According to r²SCAN ΔSCF on r²SCAN+rVV10 geometries, a Cl atom (in Cl2OV; bonded to V; one of 2 alike) of the adsorbed product of the step N-H* + VOCl3 → N-VOCl2* + HCl on β-Si₃N₄ (0001) with surface densities of 6.0 nm⁻² for NH₂ and 6.0 nm⁻² for NH (coverage 0.67 per nm²) (remark: not checked against measurements; the product may have lower forms; less sure, as electrons probably drifted into a level that the hole pulls down) has a Cl 2p3/2 XPS chemical shift referenced to the Cl atom bonded to V in the free VOCl₃ molecule of -2.97 eV and a final-state relaxation contribution to the Cl 2p3/2 chemical shift from chlorine bonded to vanadium in the free VOCl₃ molecule of -1.07 eV.

At the r²SCAN ΔSCF on r²SCAN+rVV10 geometries level, an O atom (bonded to C and Si; one of 2 alike) of intact adsorbed Si(OEt)4 on bare monoclinic HfO2(001) (coverage 0.95 per nm²) (remark: not checked against measurements; the surface is metastable, as it has a lower form; partly dissociated, with a bond stretched by over 18%; at best metastable, as a reacted form is lower) shows an O 1s XPS chemical shift with respect to gaseous tetraethyl orthosilicate (O bonded to C and Si) of 0.10 eV, an initial-state part of the O 1s shift (relative to O bonded to C and Si in gaseous Si(OEt)4) of 1.17 eV and a final-state (screening) part of the O 1s shift (relative to O bonded to C and Si in gaseous Si(OEt)4) of -1.07 eV.

At the optB88-vdW on rev-vdW-DF2 geometries level, an ordered monolayer of the carboxylic acid C7H6O2 (R-COOH → RCOO* + ½ H2, R = phenyl) on clean tantalum (110) surface (4.35 molecules per nm², 2 per cell) (remark: not checked against measurements; noisy by about 0.05 eV) shows a WF of the uncoated surface of 4.99 eV.

According to RPBE ΔSCF on r²SCAN+rVV10 geometries, a surface Ir atom (bonded to H and 9 Ir, and to Si of the adsorbate; 0.1 Å above the adsorbate-free surface's top heavy atom; one of 2 alike) beside reacted SiH2(NMe2)2 (split into C4H12N2Si (on Ir) and 2 × H (on Ir)) on bare Ir(111) surface (coverage 0.98 per nm²) (remark: its lab check passed, but had no case like this; other products may be lower) has an E_B(Ir 4f7/2) (E_F = 0, calibrated to one experimental line) of 60.50 eV and an Ir 4f7/2 binding energy shift relative to the substrate peak of -0.30 eV.